Simulation summary

According to r2SCAN, the 197Au Mössbauer spectrum of Au2 Cu5 Ga1 [I4/mmm] has a nuclear quadrupole splitting of Au of -0.03 mm/s.

According to r2SCAN, Er3 Pt1 [Pnma] has an energy above the hull (EAH) of 6 meV/atom.